Computed values

zinc-blende AlAs, hydrogen–carbon defect pair (Hᵢ–C_As), charge -2 by r²SCAN -> Bader charge of Al (mean over 2 atoms 1.4 Å from the defect's centre) 2.11 e, Bader charge of Al (mean over 2 atoms 2.9 Å from the defect's centre) 2.07 e, Bader charge of As (mean over 2 atoms 3.2 Å from the defect's centre) -1.97 e, Bader charge of As (mean over 2 atoms 3.3 Å from the defect's centre) -1.97 e, Bader charge of Al (mean over 2 atoms 3.6 Å from the defect's centre) 1.99 e, Bader charge of As (mean over 2 atoms 4.0 Å from the defect's centre) -1.93 e
wurtzite AlN (P6₃mc), silicon–gallium defect pair (Si_Al–Ga_Al), charge -1 by r²SCAN -> Bader charge of Al (one atom 4.0 Å from the defect's centre) 2.41 e, Bader charge of N (one atom 4.1 Å from the defect's centre) -2.38 e, Bader charge of Al (mean over 2 atoms 4.4 Å from the defect's centre) 2.41 e, Bader charge of N (one atom 4.5 Å from the defect's centre) -2.41 e, Bader charge of Al (mean over 2 atoms 4.6 Å from the defect's centre) 2.41 e, Bader charge of N (one atom 5.7 Å from the defect's centre) -2.40 e
AlRu (Pm3̄m), cleavage fracture on a (110) plane decorated with Al_Ru substitutional defects, 1.99 Al per nm² or 1 per 4 primitive cells of the plane, neutral cell, cut between atomic planes 2.11 Å apart, with Ru and Al outermost on both sides, with Al on the relaxed surface after cleaving by r²SCAN (remark: r2SCAN probably overstates the clean faces' magnetism) -> Bader charge of Al 0.73 e, shortest Al-Ru distance 2.749 Å, height of Al above the outermost host atom 0.07 Å, magnetic moment of Al 0.00 μB
ordered Hf₀.₅Zr₀.₅O₂ (Pc), lanthanum–aluminum defect pair (La_Zr–Al_Zr), polar orthorhombic phase, Hf and Zr in alternate (001) planes, charge -2, atom: Al with 5 O at 1.83 to 2.12 Å, part of the defect by r²SCAN -> Bader charge of Al (ground state) 2.50 e
α-Al₂O₃ (R3̄c), carbon substitutional on oxygen (C_O), charge +4 by r²SCAN (remark: metastable, as the same atoms form a lower defect) -> Bader charge of Al (one atom 3.1 Å from the defect's centre) 2.50 e, Bader charge of O (one atom 3.3 Å from the defect's centre) -1.67 e, Bader charge of O (one atom 3.5 Å from the defect's centre) -1.67 e
clean (111) surface of aluminum, surface Al atom (bonded to 6 Al, and to Cl of the adsorbate; 0.3 Å above the adsorbate-free surface's top heavy atom) beside the adsorbed product of the step WCl5 → WCl4* + Cl*, coverage 0.91 per nm² by r2SCAN on r2SCAN+rVV10 geometries (remark: the product may have lower forms) -> Bader charge of Al (ground state) 0.84 e, Bader charge of Al (with the core hole, counting its charge) -0.41 e